DFT results

formula, case, theory, remark, change in N 1s binding energy from that of N bonded to 2 C and Zr in tetrakis(dimethylamino)zirconium vapour [eV]
clean β-Si₃N₄(0001) surface, "N atom (bonded to 2 C and Zr) of intact adsorbed Zr(NMe2)4, adsorbate coverage of 0.67 per nm²", PBEsol ΔSCF on r²SCAN+rVV10 geometries, "not checked against measurements; the surface is metastable, as it has a lower form; partly dissociated, with a bond stretched by over 18%", 0.58